First-principles data

formula, symmetry, method, result
VZn3, P4/mmm, r²SCAN, reflectance (450 nm) 45 %; reflectance (550 nm) 54 %; reflectance (633 nm) 53 %; reflectance (650 nm) 53 %
C6H10CuN8O6, P-1, r2SCAN+rVV10, effective density of valence states at 300 K 8.9e+20 per cm³; distance to the next valence band of its spin 1.40 eV; distance to the valence top of the other spin 1.25 eV
ordered Cs0.5K0.5H2, P1, HSE06, calculated least direct gap 3.74 eV; calculated band gap with spin-orbit coupling 3.74 eV
CdAlAsSe, R3m, HSE06, calculated band gap 2.0 eV